compound, case, method, remark, result
the reaction Ni(iPr-amd)2* → Ni(iPr-amd)* + iPr-amd* on Ni/Si-terminated NiSi(111), "iPr-amd: N,N'-diisopropylacetamidinate", r²SCAN+rVV10//rev-vdW-DF2, "the same calculation in rev-vdW-DF2 missed its lab check; the barrier may be far too high, as the path may not begin at the reactant's lowest pose", "ETS − EIS, with the adsorbed reactant as initial state 0.96 eV; transition-state level on the energy profile, with the gas-phase reactant as zero -2.92 eV"
pair of neutral Ba and La atoms in vacuum, "classical trajectories on the repulsive branch of the lowest potential curve found, Ba impinging on stationary La, laboratory impact energy", scalar-relativistic r²SCAN, not checked against measurements, stopping cross section due to elastic nuclear collisions at 199 eV 665 eV Å²; stopping cross section due to elastic nuclear collisions at 597 eV 1210 eV Å²; stopping cross section due to elastic nuclear collisions at 1989 eV 2160 eV Å²; stopping cross section due to elastic nuclear collisions at 5966 eV 3430 eV Å²
bare Ir(111), "C atom (in C2H6NSi; bonded to 3 H and N; one of 2 alike) of reacted SiH3(NMe2) (split into C2H6NSi (on Ir) and 3 × H (on Ir)), coverage 0.98 per nm²", PBEsol ΔSCF on r²SCAN+rVV10 geometries, "not checked against measurements; other products may be lower; the hole is probably overscreened in this small cell; a charge-transfer final state, so the main line may lie higher", "core-level C 1s binding-energy shift (relative to C bonded to 3 H and N in gaseous SiH3(NMe2), after adding the adsorbate-free surface's work function) 0.03 eV"
NH3 on β-Si3N4(0001) with surface coverages of 6.0 OH/nm² and 6.0 NH/nm², "undissociated, 0.67 molecules/nm²", r²SCAN+rVV10, "the surface is metastable, as it has a lower form", distortion energy of the surface on adsorption 0.26 eV; adsorbate strain energy (distortion/interaction analysis) 0.00 eV; adsorbate-surface interaction energy E_int at the adsorbed geometry -0.93 eV; nonlocal dispersion contribution to the adsorption energy -0.10 eV; change in zero-point energy upon adsorption 0.10 eV; maximum harmonic frequency of the adsorbate 3578 cm^-1